- the reaction Ru(CH3C(O)CHC(CH2)O)(acac)* → Ru(acac)* + CH3C(O)CHC(CH2)O* on Ru(10-11), acac: acetylacetonate: harmonic transition-state theory on optB88-vdW//rev-vdW-DF2 (remark: the same calculation in rev-vdW-DF2 missed its lab check on barriers; close to its periodic image, so may depend on the cell's size) log10(k_rev/s⁻¹) at 300 °C, per site at unit coverages -2.7
- aqueous oxidation of the Si-Si bond of SiH3-SiH3 (a cluster model of silicon) by peracetic acid with HF, one-step oxidation mechanism, with 3 additional explicit waters, etchant as a preformed complex at 1 M: ωB97M-V/SMD//B3LYP-D4 (remark: this method missed its lab check) gas-phase electronic term ΔE‡_gas of the Gibbs energy of activation at 25 °C 92.1 kJ mol⁻¹, implicit-solvent correction to the activation free energy at 25 °C -15.7 kJ mol⁻¹, ZPE correction to the activation free energy at 25 °C -1.9 kJ mol⁻¹, thermal enthalpy component of the free energy barrier at 25 °C 0.2 kJ mol⁻¹, entropy correction (-TΔS) to the Gibbs activation energy at 25 °C 46.1 kJ mol⁻¹
- gallium zinc oxide (amorphous, 2 Ga per 1 Zn), O atom (bonded to 2 Ga and 1 Zn; 2.66 Å from the defect) at an O vacancy (charge +2; the missing O was bonded to 3 Ga; nearest metals Ga at 2.4 Å, Ga at 2.5 Å, Ga at 2.6 Å, Ga at 2.8 Å and Zn at 3.0 Å): HSE06 on r2SCAN geometries (remark: such values missed their lab check; a learned potential made the glass; includes a lasting rearrangement of the glass; the sign means little, as η is near 1) ¹⁷O C_Q -5.77 MHz
- bare α-Al2O3(0001), ordered monolayer of the alcohol C10H5F17O (R-OH → RO* + H*, R = 1H,1H,2H,2H-perfluorodecyl, H* on a surface anion): r2SCAN+rVV10 on rev-vdW-DF2 geometries (remark: not checked against measurements; a small difference, which magnifies errors) ΔE_rxn per additional molecule for a coverage change from 2.56 to 3.41 nm⁻² (exothermic if negative) -2.5 eV
- Σ3 (111) twin boundary in B20 CoSi: r²SCAN (remark: r2SCAN probably overstates its magnetism) distance from the centre of the largest interstitial void to the nearest atomic nucleus 2.01 Å
- β-Si3N4(0001) with surface densities of 6.0 nm⁻² for NH2 and 6.0 nm⁻² for NH, band of the symmetric N-H stretch of weakly hydrogen-bonded NH2 bonded to Si (3 modes per cell) at the reacting site before the step N-H* + HfCp(NMe2)3 → N-Hf(C5H5)(NMe2)2* + HNMe2, simulation cell of 1.5 nm²: r2SCAN+rVV10 (remark: such values missed their lab check in r2SCAN+rVV10; rough for a hydrogen-bonded group) anharmonicity-corrected wavenumber (Morse model) 3339 cm⁻¹
- surface-bound SiF3N(CH3)2 on PtSi (011) in the b < a < c axis setting, Si-terminated: rev-vdW-DF2 (remark: this method missed its lab check on binding energies) G_ads (harmonic), 10 Pa, 200 °C 0.62 eV, G_ads (harmonic), 10 Pa, 300 °C 0.90 eV, G_ads (harmonic), 10 Pa, 400 °C 1.18 eV
- c-BN, V(B), charge 0, spin 3/2, about Td symmetry, nucleus: B with 4 N at 1.52 to 1.58 Å, 1.52 Å from the atom with the most spin, mean of 12 alike: DD-PBE0 on HSE06 geometries isotropic ¹¹B hyperfine coupling constant -5.56 MHz, ¹¹B anisotropic hyperfine constant b (A∥ = a + 2b) 1.00 MHz, atomic spin population (Voronoi partitioning) -0.004 electrons
- ZnGaInO4 (P2/m), N(O)-Ga(Zn), Ga and Zn ordered in rows, charge +1, spin 1/2, on the O site with 2 Ga and 2 Zn at a mean 2.03 Å, about Cs symmetry, nucleus: O with 2 Ga at 1.89 to 2.17 Å and 2 Zn at 1.96 to 1.99 Å, 2.79 Å from the atom with the most spin, mean of 2 alike: r2SCAN on HSE06 geometries (remark: in a test radical the isotropic part was over 25% off the all-electron value) ¹⁷O isotropic hyperfine coupling constant -10.3 MHz, axial component of the ¹⁷O hyperfine tensor, (A∥ − A_iso)/2 -6.08 MHz
- ZrHfO4 (Cmmm), Ti(Zr): r2SCAN with HSE06 band edges (remark: this method missed its lab check) highest stable defect charge state 2 e
- clean NiAl(110) surface after uptake of 13.0 I atoms/nm², cell area 0.92 nm²: r2SCAN+rVV10 (remark: a rebuilt layer, which a real surface needn't reach; this method missed its lab check on level shifts) work function (WF) 4.88 eV, work function shift with respect to the unmodified surface 0.01 eV
- gaseous WBr4, name: tungsten tetrabromide: ωB97X-D3(BJ) center-to-ligand W-Br separation 2.379 Å, smallest Br–W–Br valence angle 109 deg, θ_max(Br–W–Br) 110 deg
- aqueous cleavage of the Al-O bond of Al(OH)2(H2O)-OSi(OH)3 (a cluster model of a silicate of Al) by acetic acid, 1 M etchant, 3 more waters treated explicitly, bond from the metal to the incoming group forms first: B3LYP-D4/C-PCM (remark: this method missed its lab check; the metal has fewer neighbors than in many solids, so may react far more easily than its film; the metal may hold too few waters; ωB97M-V's barriers on metals are below measured ones; forms with a further bridge, which can be much lower, were left out) ΔG(lower → upper point) at T = 25 °C using the barrier-determining pair from ωB97M-V 24.1 kJ mol⁻¹
- indium zinc oxide (amorphous, 1 In per 3 Zn), O atom (bonded to 1 In and 3 Zn; 2.80 Å from the defect) at interstitial H (charge -1; as H on metal; nearest metals In at 2.0 Å, In at 2.1 Å, Zn at 2.4 Å, Zn at 2.6 Å and Zn at 2.7 Å): r²SCAN (remark: such values missed their lab check; a learned potential made the glass; usually not the lowest form at this charge) ¹⁷O C_Q -0.89 MHz, η_Q 0.86
- monoclinic HfO2, Ag(Hf), N↑ − N↓ equivalent to 1 μB at q = -2 and 0 μB at q = -3: HISS (remark: such values missed their lab check) emission FWHM at 0 K for electron capture in charge state -2 0.51 eV
- dimerized Si(100) (2×1) fully covered by OH/H pairs, one per dimer, with the OH groups in line along one side of the row, C atom (in C9H24HfN3; bonded to 3 H and C; one of 3 alike) of the adsorbed product of the step O-H* + Hf(NEtMe)4 → O-Hf(NEtMe)3* + HNEtMe, 0.85 nm⁻² coverage: PBEsol ΔSCF on r2SCAN+rVV10 geometries (remark: not checked against measurements; the product may have lower forms) C 1s core-level shift vs. C bound to 3 H and another C in gas-phase TEMAH -0.78 eV
- ionizing electron collision that splits a free NbBr molecule to give Br + Nb⁺ + 2e: ωB97M-V//ωB97X-D3(BJ) (remark: not checked against measurements; includes a large, rough spin-orbit shift; an atom's spin-orbit lowering may be too small) thermochemical threshold at 0 K 10.42 eV
- In4AsP3 (P-43m), Cl(i), atomically ordered alloy: r2SCAN+rVV10 QTAIM charge of the Cl atom with the defect in the +1 charge state -0.62 e, QTAIM charge of the Cl atom with the defect in the -1 charge state -0.74 e
- elementary step SiI3CH2CHCH2* + * → CH2CHCH2* + SiI3* on Si-terminated CoSi2(111): harmonic transition-state theory on RPBE//rev-vdW-DF2 log10(k_rev/s⁻¹) at 300 °C, per site at unit coverages -3.5, log10 of the reaction probability per incident gas molecule at 300 °C -22.0
- NbSi2 (P6222), interstitial Si: PBEsol + transition-state theory with r2SCAN vibrations (remark: the same calculation in r2SCAN missed its lab check on diffusion in compounds) log₁₀ of the defect's own diffusivity parallel to c (cm²/s, not multiplied by defect concentration) at 300 °C -5.6
- monoclinic (P21/c) ZrO2 with Ga on 3.12% of the cation sites and Ta on 3.12% of the cation sites, stress-free, one quasi-random Zr30GaTaO64 cell: PBEsol (remark: not checked against measurements) shortest axis of the pseudocubic unit cell 5.116 Å, intermediate-length cell edge in the pseudocubic setting 5.189 Å, longest edge of the pseudocubic cell 5.296 Å
- isolated system of one neutral calcium atom and one neutral yttrium atom, lowest-energy electronic solution found, classical scattering integral over the repulsive part of the pair potential, Ca impact on Y at rest, energy as E_lab: scalar-relativistic r2SCAN (remark: not checked against measurements) nuclear stopping cross section at 145 eV 268 eV Å², nuclear stopping cross section at 435 eV 474 eV Å², nuclear stopping cross section at 1451 eV 793 eV Å², nuclear stopping cross section at 4352 eV 1140 eV Å²
- bare TiN(100), reaction [C4H7O]* + MoF6 → F* + [C4H7O]MoF5* at a full inhibitor layer of butanal (bound by butanal → C4H7O* + ½ H2; 5.6 per nm²), less one molecule per cell,, 1.78 nm² cell: optB88-vdW//r2SCAN+rVV10 (remark: not checked against measurements; a lower path may exist; from a constrained structure, not a true saddle; the top may be a constrained point on the way into the layer) transition-state energy relative to the separated reactants -1.43 eV
- the reaction SiN(C(CH3)(NCH3))(CH3)* → Me-amd* + Si* on Ir(111), Me-amd: N,N'-dimethylacetamidinate: optB88-vdW//rev-vdW-DF2 (remark: not checked against measurements) reaction energy for separately adsorbed reactants and products -0.33 eV